Relaxed structures from a DFT study of interstitial O near the interface of amorphous Al2O3 on amorphous InGa3Zn2O8

They can include metastable forms and reference structures, such as a clean host or a free molecule. Learned potentials proposed many of the starting structures, and made any amorphous part.

A periodic cell (Al104Ga60In20O317Zn40, charge -2), relaxed in HSE06:
541
Lattice="11 11 0 -11 11 0 0 0 25.3497" pbc="T T T"
Ga -2.628 3.915 0.229
O -3.132 9.343 0.235
O 7.864 9.362 0.216
Ga -2.626 14.942 0.212
O 0.284 9.882 0.275
O 0.282 20.896 0.264
In 2.536 3.879 0.412
In 2.525 14.892 0.41
O -5.397 7.18 0.694
O 5.606 7.185 0.705
Zn -3.451 11.294 0.703
Zn 7.546 11.314 0.675
Zn -7.415 11.665 0.673
Zn 3.601 11.662 0.667
Ga -1.412 9.055 0.938
Ga -5.462 16.233 0.948
Ga -1.415 20.083 0.908
Ga 3.436 7.326 0.999
Ga 5.544 16.232 0.963
Ga 3.459 18.327 0.975
O -2.046 5.47 1.148
O 3.683 5.455 1.119
O -2.045 16.488 1.141
O 3.687 16.458 1.11
O 1.51 7.699 1.187
O -5.23 14.164 1.194
O 5.795 14.184 1.195
In -0.016 17.185 1.221
O 1.517 18.71 1.165
In -0.017 6.167 1.257
O -1.998 2.839 1.604
Zn -0.082 13.85 1.638
O -2.024 13.853 1.579
O 0.347 0.978 1.75
Zn -0.045 2.872 1.67
O -7.715 10.089 1.728
O 3.296 10.095 1.736
O 0.335 11.969 1.73
O -8.04 13.284 1.687
O 2.982 13.288 1.659
Zn -9.566 9.692 1.881
Zn 1.447 9.689 1.89
O -2.009 10.516 2.14
O 8.996 10.548 2.122
O -4.716 11.322 2.194
O 6.293 11.362 2.159
O -1.108 7.771 2.345
O 0.752 15.452 2.285
O -1.13 18.8 2.299
O 0.747 4.473 2.387
Ga -4.959 13.072 2.611
Ga 6.068 13.1 2.615
O -5 5.508 2.793
Zn -2.702 6.352 2.783
O -7.054 7.786 2.754
O 3.932 7.802 2.767
O -5.019 16.501 2.78
Zn -2.693 17.404 2.766
O -3.73 7.955 3.114
O 7.25 7.994 3.069
Ga -0.704 11.358 3.146
Ga 10.287 11.38 3.159
Zn -2.246 3.596 3.326
Ga 5.621 7.279 3.324
Zn -2.317 14.659 3.268
Ga -5.376 7.279 3.382
Ga -7.145 9.816 3.439
In 7.302 10.008 3.421
Ga 2.856 13.011 3.446
Ga 3.865 9.852 3.456
In -3.705 9.968 3.463
Ga -8.169 12.991 3.477
O 0.395 9.822 3.602
O 0.381 20.829 3.59
O 0.916 17.703 3.833
O 0.985 6.726 3.948
O -3.702 13.426 3.898
O 7.308 13.403 3.949
O -6.345 13.508 3.865
O 4.679 13.531 3.856
Zn -6.22 15.545 3.906
Ga -0.292 19.074 3.931
Ga -0.268 8.062 3.978
Zn 4.805 15.58 3.957
Ga 1.242 15.78 4.025
Ga 1.303 4.801 4.125
O -8.1 11.312 4.129
O 2.888 11.344 4.112
O -0.984 1.83 4.331
O -2.284 5.19 4.323
O 5.457 9.761 4.347
O -1.008 12.816 4.276
O -2.34 16.223 4.298
Zn 2.777 18.079 4.253
Zn 2.838 7.15 4.37
O -5.573 9.607 4.352
O 1.744 13.919 4.54
O 1.801 2.938 4.619
O 3.068 16.172 4.567
O 3.134 5.214 4.689
O -2.365 10.644 4.926
O 8.65 10.636 4.913
O -8.051 8.847 4.994
O 3.043 8.933 5.057
Zn -9.369 10.3 5.119
Zn 1.652 10.319 5.128
O -5.846 7.092 5.198
O 5.181 7.224 5.152
Ga -2.724 12.485 5.185
Ga 8.308 12.471 5.25
Ga -5.57 13.411 5.596
Ga 5.5 13.403 5.565
O -5.118 15.208 5.61
O 5.937 15.218 5.645
O -1.017 18.974 5.583
O -0.953 8.002 5.654
O 0.45 15.665 5.736
O 0.556 4.68 5.863
Zn -0.358 13.882 5.874
Zn -0.28 2.904 6.011
Ga -6.414 8.726 5.965
Ga 4.776 8.9 5.983
O -4.406 12.07 6.025
O 6.658 12.112 6.131
In -3.159 4.942 6.225
In -3.229 15.938 6.207
Zn 4.803 5.846 6.387
O -2.305 13.82 6.481
In 2.374 14.834 6.459
Zn -0.295 17.29 6.543
O -2.224 2.806 6.557
In 2.438 3.826 6.628
Zn -0.207 6.334 6.617
In 8.969 9.43 6.632
Zn 4.799 16.764 6.552
In -1.845 9.577 6.701
O 0.606 10.293 6.69
O 4.035 13.466 6.696
O 0.607 21.297 6.687
O -6.953 13.401 6.809
O -6.478 10.332 6.94
O 4.622 10.5 6.995
O 6.946 9.056 7.079
O -3.859 9.138 7.226
Ga -4.723 10.751 7.318
O 0.919 13.47 7.435
O -1.764 5.668 7.485
O 1.352 7.087 7.527
Ga 6.419 10.815 7.54
O -1.847 16.702 7.45
O 1.195 18.097 7.46
O 1.022 2.51 7.595
O 3.383 16.136 7.641
O -4.7 16.958 7.635
O 3.663 5.087 7.745
O -4.648 5.867 7.737
O -6.752 7.942 7.766
O 4.243 8.082 7.797
Ga 0.905 8.784 7.812
Zn -9.543 11.632 7.766
Zn 1.512 11.61 7.787
Ga 0.791 19.794 7.791
O 8.523 11.097 8.039
O -2.056 11.267 8.024
Ga 4.465 13.006 8.405
O -0.836 8.913 8.526
Ga -6.568 12.848 8.53
In -2.956 13.171 8.491
In 8.141 13.202 8.549
O -0.982 19.918 8.479
Ga -7.14 9.709 8.645
Ga 3.916 9.839 8.62
O -4.863 12.089 8.645
Zn 2.76 17.709 8.633
Zn 2.937 6.718 8.716
O 6.143 12.307 8.719
In -4.771 7.769 8.776
In 6.166 7.762 8.764
O 2.091 9.627 8.884
O -7.841 11.598 8.871
O 3.188 11.83 8.89
Ga -5.593 15.776 8.943
O -8.935 9.326 8.961
O -3.9 14.944 9.05
Ga 0.365 13.758 9.22
Ga 5.759 15.804 9.208
Zn -2.244 16.107 9.232
O -3.621 3.977 9.341
Zn -1.881 5.027 9.289
O 0.162 0.621 9.443
O 5.614 9.799 9.503
O -1.359 14.218 9.513
Ga 0.623 2.634 9.567
O -1.171 3.096 9.568
O -5.5 9.608 9.562
O 4.545 14.391 9.622
Ga 9.526 10.794 9.678
Ga -1.318 10.897 9.726
O 0.311 11.889 9.694
O -6.508 14.235 9.711
O 1.628 14.953 9.838
O 1.784 4.064 9.886
O 4.883 6.29 9.938
O -3.213 18.232 9.94
Ga -1.507 18.866 9.924
O -5.988 6.271 10.031
O -3.142 7.329 9.992
Ga -1.419 7.903 9.962
O -0.731 6.266 10.345
Zn -9.187 10.898 10.324
O -0.853 17.22 10.261
Zn 2.009 11.146 10.375
Zn -4.575 11.083 10.491
O -2.703 11.971 10.476
O 8.255 11.981 10.526
Zn 6.312 11.331 10.567
O 2.261 7.096 10.665
O 2.203 17.899 10.664
Ga 3.126 14.395 10.806
O -1.157 9.484 11.013
O -1.26 20.416 10.995
O 1.765 1.814 11.064
Ga 3.185 3.262 11.064
In 0.989 5.471 11.217
In 0.772 16.419 11.164
O 3.06 9.903 11.349
O -8.013 9.851 11.381
O 2.48 12.829 11.567
In -1.87 2.616 11.66
Zn -3.153 6.319 11.735
Ga 4.321 6.475 11.725
In -1.91 13.565 11.668
Zn -3.272 17.31 11.762
Ga 4.451 17.39 11.787
Ga 2.237 19.308 11.919
O -0.084 3.663 11.978
O 3.348 4.908 12.029
Ga 2.228 8.432 11.974
O -0.037 14.529 11.969
O 3.582 15.684 12.05
O -5.391 11.657 12.053
O 5.349 12.093 12.074
O -2.774 15.489 12.13
O -2.814 4.471 12.174
O 5.998 7.027 12.336
O -4.902 6.894 12.458
Zn -7.261 11.294 12.494
Zn 3.703 11.247 12.575
O -7.136 13.376 12.614
O -0.743 1.144 12.844
Ga 1.047 1.589 12.789
O -0.704 12.126 12.845
Ga 1.075 12.609 12.826
Ga -1.148 9.122 12.866
Ga -1.173 20.077 12.85
O 3.491 7.588 13.043
O -2.452 7.813 12.977
O 0.656 8.395 13.041
O 3.511 18.477 13.008
O -2.547 18.843 12.97
O 0.63 19.325 12.98
Ga -5.118 13.019 13.225
O 0.658 5.699 13.316
O 0.595 16.65 13.271
Ga 6.198 12.902 13.448
Ga 6.693 8.278 13.525
O -9.045 11.137 13.469
O 1.982 11.128 13.531
Ga -4.215 8.209 13.576
O -3.051 13.15 13.55
O 8.028 13.153 13.644
Al 0.037 4.117 13.677
Zn 3.975 4.063 13.689
O 5.991 14.704 13.726
O -5.015 14.807 13.677
Al 0.022 15.061 13.674
O -4.312 9.965 13.84
O 6.546 10.07 13.789
Al -3.201 15.067 13.809
Zn 4.118 15.173 13.795
Al -3.173 4.119 13.86
O 1.244 2.893 14.054
O 1.278 13.901 14.09
Al 0.736 7.105 14.304
Al 0.701 18.062 14.265
O 9.705 10.036 14.417
O -1.282 10.066 14.438
O -1.451 4.088 14.619
Ga -1.62 12.002 14.555
Ga 9.451 11.976 14.586
O -1.465 15.027 14.601
O -3.493 5.628 14.831
O -3.479 16.618 14.772
Al -7.255 7.521 14.854
Al 3.751 7.519 14.856
O 4.186 5.709 15.011
O -5.519 12.41 15.034
O -5.218 7.625 15.125
O 5.769 7.612 15.078
O -7.639 9.335 15.067
O 3.376 9.342 15.121
Al -8.994 10.521 15.093
O 5.522 12.381 15.141
O 4.216 16.728 15.054
Al 2.017 10.511 15.161
Al -4.524 10.92 15.246
O 2.1 6.834 15.326
O -0.646 7.316 15.341
Al 6.489 10.861 15.331
O 2.089 17.791 15.255
O -0.67 18.304 15.31
O 3.314 14.451 15.513
Al -5.121 16.749 15.548
O 3.255 3.453 15.566
Al -5.111 5.82 15.66
Al -2.199 6.517 15.749
Al -2.233 17.514 15.722
Al 1.494 2.557 15.826
O -0.451 1.929 15.896
Al 2.582 5.157 15.898
Al -1.027 9.03 15.922
O -2.943 11.441 15.894
O 8.084 11.394 15.911
O -0.457 12.932 15.896
Al 1.44 13.535 15.86
Al 2.57 16.144 15.897
Al -1.04 20.016 15.926
O -8.702 11.979 16.03
O 0.693 20.685 16.012
O 0.86 4.307 16.148
O -2.693 8.24 16.104
O 0.695 9.689 16.054
O 2.303 11.993 16.058
Al -6.206 13.709 16.126
O -2.723 19.234 16.089
Al 4.817 13.729 16.183
O 0.884 15.304 16.155
Al -1.102 3.606 16.399
Al -1.148 14.588 16.398
O 5.765 9.813 16.518
O -5.237 9.869 16.484
O -5.156 15.124 16.462
O 5.851 15.153 16.514
Al 6.59 8.2 16.722
Al -4.374 8.277 16.717
Al -6.902 9.423 16.691
Al 4.095 9.399 16.747
O -1.96 16.209 16.927
O -2.837 2.902 16.952
O -1.949 5.213 16.954
O -6.932 7.706 16.979
O 4.113 7.688 17.024
O -2.848 13.907 16.971
O -4.273 17.367 17.147
O -4.26 6.41 17.194
Al -3.643 15.455 17.343
Al -3.612 4.446 17.368
Al -2.953 12.243 17.47
Al 8.057 12.242 17.471
O 2.701 5.344 17.643
O -8.051 10.23 17.637
O -6.599 12.947 17.638
O 2.705 16.351 17.633
O 2.942 10.234 17.66
O 4.386 12.968 17.674
Al 1.198 20.653 17.74
O 1.625 2.545 17.811
Al 1.189 9.647 17.785
O 1.616 13.55 17.823
Al -8.233 12.053 17.9
Al 2.757 12.056 17.931
O -0.724 9.138 18.133
Al 2.94 18.027 18.145
O -0.741 20.137 18.085
O -0.61 3.486 18.231
Al 1.242 4.37 18.219
Al 2.949 7.012 18.159
O 1.487 7.988 18.249
O -0.62 14.487 18.223
Al 1.239 15.375 18.214
O 1.472 18.994 18.224
O -4.369 11.644 18.339
O 6.625 11.637 18.32
O -4.082 8.582 18.449
Al 0.019 1.828 18.549
O 6.897 8.536 18.451
O -1.559 11.838 18.488
O 9.447 11.844 18.488
O 0.196 5.767 18.586
O -10.04 11.209 18.597
O 0.964 11.222 18.614
Al 0.005 12.831 18.565
O 0.192 16.769 18.571
Al -3.67 6.877 18.92
Al -1.456 16.087 18.94
Al -3.677 17.841 18.914
Al -0.174 18.466 18.94
Al -1.449 5.089 18.962
Al -0.166 7.464 18.962
O -3.404 4.801 19.09
O -1.928 6.897 19.103
O -3.422 15.814 19.071
O -1.932 17.892 19.079
Al -5.774 12.577 19.194
Al 5.23 12.572 19.212
Al 9.556 10.272 19.329
Al -4.532 10.097 19.382
Al 6.468 10.077 19.366
Al -1.453 10.274 19.351
O -6.179 9.382 19.663
O 4.814 9.381 19.659
O -7.502 11.957 19.656
O 3.497 11.954 19.678
O 3.55 6.838 19.792
O 3.549 17.844 19.773
O 1.943 4.276 20.036
O 1.943 15.278 20.025
O -4.949 6.47 20.087
O 6.047 6.463 20.098
O -4.952 13.937 20.123
O 6.052 13.936 20.125
O -2.951 10.085 20.227
O 8.055 10.073 20.2
O 0.557 1.899 20.268
O 0.545 12.904 20.28
Al -9.933 11.156 20.477
Al 1.061 11.161 20.494
Al -4.77 15.723 20.516
Al 6.24 15.727 20.512
Al -6.006 7.855 20.639
Al 4.995 7.855 20.643
O -8.803 9.76 20.596
O 2.186 9.757 20.602
O -5.189 11.494 20.623
O 5.83 11.489 20.619
O -1.129 4.723 20.684
O 0.276 7.511 20.683
Al -7.133 10.499 20.666
Al 3.857 10.486 20.675
O -1.144 15.727 20.665
O 0.271 18.521 20.66
Al 3.016 5.501 20.786
O -0.485 10.339 20.792
Al 3.015 16.506 20.771
O -0.481 21.333 20.774
Al 1.396 3.064 21.214
Al 1.394 14.074 21.211
O 4.442 4.609 21.377
O 4.441 15.615 21.364
Al 0.139 5.837 21.526
Al 1.82 8.154 21.533
Al -4.344 12.851 21.467
Al 6.662 12.851 21.471
Al 0.126 16.846 21.503
Al 1.82 19.158 21.518
O -4.667 8.596 21.625
O 6.334 8.612 21.618
O 1.895 6.258 21.918
O -7.324 8.211 21.886
O 3.679 8.226 21.895
Al -3.302 9.57 21.888
Al 7.701 9.587 21.871
O 1.884 17.26 21.895
O -3.729 4.892 22.029
O -2.668 13.351 21.979
O 8.338 13.362 21.972
O -3.733 15.885 22.03
Al -2.039 4.236 22.149
Al -2.037 15.237 22.141
O -8.236 13.456 22.237
O 2.758 13.469 22.241
O -9.908 11.394 22.279
O 1.095 11.392 22.291
O 0.512 3.992 22.394
O 0.488 14.997 22.375
O -6.997 10.947 22.475
O 4.006 10.957 22.473
Al -0.288 10.169 22.599
Al -6.79 14.394 22.646
Al 4.21 14.407 22.643
Al -0.286 21.176 22.587
O -1.817 9.05 22.721
O -1.136 17.052 22.746
O -1.819 20.065 22.711
O -1.119 6.037 22.774
O 7.202 11.106 22.848
O -5.296 13.463 22.839
O 5.707 13.478 22.833
O -3.804 11.087 22.855
O 0.899 8.817 23.044
Al -8.437 11.832 23.032
Al 2.567 11.842 23.037
O 0.902 19.824 23.028
Al -4.349 5.769 23.445
O -5.916 6.395 23.416
O 5.085 6.404 23.425
Al -4.349 16.773 23.442
Al -6.702 7.916 23.475
Al 4.289 7.921 23.488
Al -5.537 10.806 23.51
Al 5.469 10.813 23.504
Al -2.487 12.343 23.453
Al 8.526 12.369 23.452
Al -1.674 18.483 23.534
Al -1.669 7.472 23.552
O -1.672 3.777 23.942
O -0.982 11.465 23.874
O 10.023 11.48 23.872
O -1.677 14.796 23.935
O -3.341 7.109 24.035
O -3.342 18.115 24.033
Al 0.093 3.967 24.065
O -5.54 9.15 24.145
O 5.455 9.157 24.146
Al 0.093 14.962 24.051
O -6.898 14.478 24.409
O 4.101 14.484 24.406
O 2.961 8.016 24.645
O 2.968 19.023 24.628
O -8.848 11.565 24.689
O 2.159 11.555 24.691
O -4.301 4.587 24.83
Al 1.129 8.379 24.785
Al -5.24 13.581 24.762
Al 5.761 13.604 24.756
O -4.307 15.589 24.833
Al 1.136 19.388 24.768
O -5.836 11.857 24.894
O 5.179 11.87 24.884
O -3.422 12.895 24.859
O 7.588 12.923 24.856
O 0.974 5.135 25.031
O -0.659 7.693 24.997
O 0.554 13.581 25.049
O 0.975 16.145 24.992
O -0.655 18.708 24.972
O 0.559 2.591 25.074
Al -4.349 8.188 25.054
Al 6.648 8.194 25.053
Al 0.441 0.751 25.221
Al 0.444 11.738 25.212
